Computed values

compound, space group, system, experiment, method, result
B4OsRu, "Pmm2, No. 25", -, -, PBEsol, maximum distance from Ru to its first-shell neighbors 2.270 Å
SiO2, P6422, +0.8% biaxial strain in the (0001) plane, unstrained SiO2 (phase not stated): band gap 9.0 eV (300 K), HSE06@PBE, theoretical band-gap energy 7.43 eV
InAl2As2Sb, Imm2, +1.6% uniaxial strain along [010], -, PBEsol, strain energy per atom 1.733 meV atom⁻¹; uniaxial stress (tension positive) 1.352 GPa
ScYAl2O6, P-3m1, -1% biaxial strain in the (0001) plane, -, LDA, hole effective mass (harmonic mean over directions) 1.171 m₀
Co2Fe2NiPd, "P4/mmm, No. 123", -, -, AM05, density of states within about 0.2 eV of the Fermi energy 0.984 states/eV per atom; spin polarisation near the Fermi level -70.08 %; maximum local spin moment 2.735 μB
NiPtZr2, "P4/mmm, No. 123", -, -, PBEsol, a-axis length 3.278 Å; c-axis length 6.351 Å; mass per unit volume 10.62 g/cm³; average distance from each atom to its closest neighbor 2.791 Å
CaNb2O6Sr, "P4/mmm, No. 123", -, -, PET-OMat-S (machine-learned potential), mean atomic volume 13.5 Å3/atom
TaTe4, "P4/mcc, No. 124", -1.2% (001) biaxial strain, -, PBE, strain energy per atom 2.667 meV atom⁻¹; direction-averaged in-plane stress σip (positive for tension) -1.153 GPa